Compound	Method	Remark	Result
non-crystalline Zr31Cu27Mo26N16	r2SCAN	a learned potential made the glass	harmonic specific heat at 100 K 0.192 J/g·K; harmonic specific heat at 150 K 0.248 J/g·K; harmonic specific heat at 200 K 0.279 J/g·K; harmonic specific heat at 250 K 0.297 J/g·K; harmonic specific heat at 300 K 0.309 J/g·K; harmonic specific heat at 400 K 0.323 J/g·K
non-crystalline In20Ge20Te60 (at.%)	r2SCAN+rVV10	a learned potential made the glass	harmonic specific heat at 100 K 0.177 J/g·K; harmonic specific heat at 150 K 0.198 J/g·K; harmonic specific heat at 200 K 0.206 J/g·K; harmonic specific heat at 250 K 0.210 J/g·K; harmonic specific heat at 300 K 0.213 J/g·K; harmonic specific heat at 400 K 0.215 J/g·K
amorphous Si25Se60Te15	r2SCAN+rVV10	a learned potential made the glass	harmonic specific heat at 100 K 0.209 J/g·K; harmonic specific heat at 150 K 0.253 J/g·K; harmonic specific heat at 200 K 0.280 J/g·K; harmonic specific heat at 250 K 0.297 J/g·K; harmonic specific heat at 300 K 0.308 J/g·K; harmonic specific heat at 400 K 0.320 J/g·K
non-crystalline (Al2O3)0.201(Ta2O5)0.188(HfO2)0.347(SiO2)0.264	r2SCAN+rVV10	a learned potential made the glass	harmonic specific heat at 100 K 0.145 J/g·K; harmonic specific heat at 150 K 0.221 J/g·K; harmonic specific heat at 200 K 0.283 J/g·K; harmonic specific heat at 250 K 0.333 J/g·K; harmonic specific heat at 300 K 0.372 J/g·K; harmonic specific heat at 400 K 0.425 J/g·K
a-Fe82Zr5Si8P5	r2SCAN	a learned potential made the glass	harmonic specific heat at 100 K 0.237 J/g·K; harmonic specific heat at 150 K 0.326 J/g·K; harmonic specific heat at 200 K 0.374 J/g·K; harmonic specific heat at 250 K 0.401 J/g·K; harmonic specific heat at 300 K 0.417 J/g·K; harmonic specific heat at 400 K 0.434 J/g·K
amorphous Zr61Ti39 oxide	r2SCAN+rVV10	a learned potential made the glass	harmonic specific heat at 500 K 0.625 J/g·K; harmonic specific heat at 600 K 0.647 J/g·K
non-crystalline (ZrO2)0.87(Y2O3)0.13	r2SCAN+rVV10	a learned potential made the glass	harmonic specific heat at 100 K 0.180 J/g·K; harmonic specific heat at 150 K 0.282 J/g·K; harmonic specific heat at 200 K 0.360 J/g·K; harmonic specific heat at 250 K 0.417 J/g·K; harmonic specific heat at 300 K 0.458 J/g·K; harmonic specific heat at 400 K 0.508 J/g·K
a-Co49Ni27Hf16Ta8	r2SCAN	a learned potential made the glass	harmonic specific heat at 500 K 0.277 J/g·K; harmonic specific heat at 600 K 0.279 J/g·K
amorphous Sn74Si10Al9W7 oxide	r2SCAN+rVV10	a learned potential made the glass	harmonic specific heat at 500 K 0.475 J/g·K; harmonic specific heat at 600 K 0.494 J/g·K
a-Fe72Zr13Si15	r2SCAN	a learned potential made the glass	harmonic specific heat at 100 K 0.236 J/g·K; harmonic specific heat at 150 K 0.320 J/g·K; harmonic specific heat at 200 K 0.364 J/g·K; harmonic specific heat at 250 K 0.389 J/g·K; harmonic specific heat at 300 K 0.404 J/g·K; harmonic specific heat at 400 K 0.420 J/g·K
non-crystalline Ge14As22Se64	r2SCAN+rVV10	a learned potential made the glass	harmonic specific heat at 100 K 0.220 J/g·K; harmonic specific heat at 150 K 0.264 J/g·K; harmonic specific heat at 200 K 0.286 J/g·K; harmonic specific heat at 250 K 0.298 J/g·K; harmonic specific heat at 300 K 0.305 J/g·K; harmonic specific heat at 400 K 0.313 J/g·K
non-crystalline Si0.83Zr0.17O1.556N0.296	r2SCAN+rVV10	a learned potential made the glass	harmonic specific heat at 100 K 0.221 J/g·K; harmonic specific heat at 150 K 0.354 J/g·K; harmonic specific heat at 200 K 0.466 J/g·K; harmonic specific heat at 250 K 0.560 J/g·K; harmonic specific heat at 300 K 0.638 J/g·K; harmonic specific heat at 400 K 0.756 J/g·K
non-crystalline 13La2O3-24B2O3-10SiO2-53MgO (mol%)	r2SCAN+rVV10	a learned potential made the glass	harmonic specific heat at 500 K 0.756 J/g·K; harmonic specific heat at 600 K 0.796 J/g·K
amorphous Zr51Al37La12 oxide	r2SCAN+rVV10	a learned potential made the glass	harmonic specific heat at 100 K 0.184 J/g·K; harmonic specific heat at 150 K 0.292 J/g·K; harmonic specific heat at 200 K 0.380 J/g·K; harmonic specific heat at 250 K 0.446 J/g·K; harmonic specific heat at 300 K 0.495 J/g·K; harmonic specific heat at 400 K 0.560 J/g·K
non-crystalline (SiO2)0.836(Al2O3)0.058(ZnO)0.106	r2SCAN+rVV10	a learned potential made the glass; the cells have voids	harmonic specific heat at 500 K 0.920 J/g·K; harmonic specific heat at 600 K 0.979 J/g·K
non-crystalline (Ta2O5)0.94(Al2O3)0.06	r2SCAN+rVV10	a learned potential made the glass	harmonic specific heat at 100 K 0.130 J/g·K; harmonic specific heat at 150 K 0.190 J/g·K; harmonic specific heat at 200 K 0.237 J/g·K; harmonic specific heat at 250 K 0.272 J/g·K; harmonic specific heat at 300 K 0.299 J/g·K; harmonic specific heat at 400 K 0.335 J/g·K
amorphous Sb18Ge5S58Te19	r2SCAN+rVV10	a learned potential made the glass	harmonic specific heat at 100 K 0.229 J/g·K; harmonic specific heat at 150 K 0.280 J/g·K; harmonic specific heat at 200 K 0.309 J/g·K; harmonic specific heat at 250 K 0.326 J/g·K; harmonic specific heat at 300 K 0.337 J/g·K; harmonic specific heat at 400 K 0.348 J/g·K
non-crystalline (SiO2)0.758(B2O3)0.242	r2SCAN+rVV10	a learned potential made the glass	harmonic specific heat at 100 K 0.291 J/g·K; harmonic specific heat at 150 K 0.440 J/g·K; harmonic specific heat at 200 K 0.570 J/g·K; harmonic specific heat at 250 K 0.682 J/g·K; harmonic specific heat at 300 K 0.779 J/g·K; harmonic specific heat at 400 K 0.934 J/g·K
non-crystalline Ge7Sb23Se20S50	r2SCAN+rVV10	a learned potential made the glass	harmonic specific heat at 100 K 0.238 J/g·K; harmonic specific heat at 150 K 0.293 J/g·K; harmonic specific heat at 200 K 0.324 J/g·K; harmonic specific heat at 250 K 0.343 J/g·K; harmonic specific heat at 300 K 0.354 J/g·K; harmonic specific heat at 400 K 0.366 J/g·K
non-crystalline (SiO2)0.773(Al2O3)0.166(B2O3)0.061	r2SCAN+rVV10	a learned potential made the glass	harmonic specific heat at 100 K 0.266 J/g·K; harmonic specific heat at 150 K 0.423 J/g·K; harmonic specific heat at 200 K 0.556 J/g·K; harmonic specific heat at 250 K 0.668 J/g·K; harmonic specific heat at 300 K 0.761 J/g·K; harmonic specific heat at 400 K 0.903 J/g·K
non-crystalline Ge15As21Te64	r2SCAN+rVV10	a learned potential made the glass	harmonic specific heat at 100 K 0.181 J/g·K; harmonic specific heat at 150 K 0.204 J/g·K; harmonic specific heat at 200 K 0.215 J/g·K; harmonic specific heat at 250 K 0.220 J/g·K; harmonic specific heat at 300 K 0.223 J/g·K; harmonic specific heat at 400 K 0.226 J/g·K
amorphous Sn74Hf26 oxide	r2SCAN+rVV10	a learned potential made the glass	harmonic specific heat at 500 K 0.401 J/g·K; harmonic specific heat at 600 K 0.414 J/g·K
non-crystalline (HfO2)0.51(BaO)0.28(TiO2)0.21	r2SCAN+rVV10	a learned potential made the glass	harmonic specific heat at 500 K 0.366 J/g·K; harmonic specific heat at 600 K 0.378 J/g·K
non-crystalline P28.57O71.43 (at.%)	r2SCAN+rVV10	a learned potential made the glass	harmonic specific heat at 500 K 0.955 J/g·K; harmonic specific heat at 600 K 1.02 J/g·K
non-crystalline Si0.53Mg0.39La0.08O1.241N0.219	r2SCAN+rVV10	a learned potential made the glass	harmonic specific heat at 500 K 0.869 J/g·K; harmonic specific heat at 600 K 0.916 J/g·K
non-crystalline Ge8Te42Se50	r2SCAN+rVV10	a learned potential made the glass	harmonic specific heat at 500 K 0.249 J/g·K; harmonic specific heat at 600 K 0.250 J/g·K
a-Fe73Ta12B15	r2SCAN	a learned potential made the glass	harmonic specific heat at 100 K 0.189 J/g·K; harmonic specific heat at 150 K 0.259 J/g·K; harmonic specific heat at 200 K 0.299 J/g·K; harmonic specific heat at 250 K 0.324 J/g·K; harmonic specific heat at 300 K 0.339 J/g·K; harmonic specific heat at 400 K 0.357 J/g·K
non-crystalline Ge19Si28Se40S13	r2SCAN+rVV10	a learned potential made the glass	harmonic specific heat at 500 K 0.415 J/g·K; harmonic specific heat at 600 K 0.420 J/g·K
amorphous Si75B25 oxide	r2SCAN+rVV10	a learned potential made the glass; the cells have voids	harmonic specific heat at 500 K 1.01 J/g·K; harmonic specific heat at 600 K 1.09 J/g·K
non-crystalline (ZnO)0.56(GeO2)0.3(SnO2)0.14	r2SCAN+rVV10	a learned potential made the glass	harmonic specific heat at 100 K 0.215 J/g·K; harmonic specific heat at 150 K 0.307 J/g·K; harmonic specific heat at 200 K 0.378 J/g·K; harmonic specific heat at 250 K 0.431 J/g·K; harmonic specific heat at 300 K 0.471 J/g·K; harmonic specific heat at 400 K 0.523 J/g·K
non-crystalline (SnO2)0.52(ZnO)0.324(Ga2O3)0.11(In2O3)0.046	r2SCAN+rVV10	a learned potential made the glass	harmonic specific heat at 500 K 0.484 J/g·K; harmonic specific heat at 600 K 0.499 J/g·K
non-crystalline In11Sn7S82	r2SCAN+rVV10	a learned potential made the glass	harmonic specific heat at 500 K 0.506 J/g·K; harmonic specific heat at 600 K 0.513 J/g·K